{"compound": "SrCu2Si2", "space_group": "I4/mmm", "system": "(102) surface", "method": "r²SCAN", "surface energy [J/m^2]": 1.07}
{"compound": "Zr2W3Re", "space_group": "P63/mmc", "method": "r²SCAN", "formation energy [eV/atom]": -0.21}
{"compound": "InSe3", "space_group": "P1", "method": "r2SCAN+rVV10", "ρ [g/cm3]": 5.04, "energy relative to competing phases [meV atom⁻¹]": 62, "cohesive energy [eV/atom]": 3.03}
{"compound": "LiZn2GaO4", "space_group": "Pmn21", "method": "the study of doping limits (r2SCAN, against HSE06's band edges)", "p-type pinning energy relative to the VBM [eV]": 1.44, "EC − EF at the n-type doping limit [eV]": -0.33}
{"compound": "Nb3Ni2Si", "space_group": "Fd-3m", "system": "(210) surface, no spin", "method": "GGA-PBEsol", "surface energy [J/m^2]": 2.78}
{"compound": "Ba12Zn12ZrSnS28", "space_group": "I4/m", "method": "HSEsol", "net magnetization [μB per atom]": 0.00}
{"compound": "C3H3O3N3", "space_group": "C2/c", "method": "DD-RSH-CAM", "calculated Eg^dir − Eg (DD-RSH-CAM) [eV]": 0.00}
{"compound": "Cd2OsO6", "space_group": "P42/mnm", "method": "r²SCAN", "net magnetization [μB per atom]": 0.00}
{"compound": "Al17Si2P17", "space_group": "R3m", "method": "r²SCAN", "net magnetization [μB per atom]": 0.00}
{"compound": "Ba2CaBiO6", "space_group": "Fm-3m", "method": "r2SCAN+rVV10", "formation energy [eV/atom]": -2.31}
{"compound": "Sn3Sb2SeI4", "space_group": "R3m", "method": "r2SCAN+rVV10", "ρ [g/cm3]": 5.42, "energy relative to competing phases [meV atom⁻¹]": 44, "cohesive energy [eV/atom]": 2.82}
{"compound": "SmCo2RuB2", "space_group": "Cmmm", "system": "(201) surface", "method": "r²SCAN", "work function [eV]": 3.72}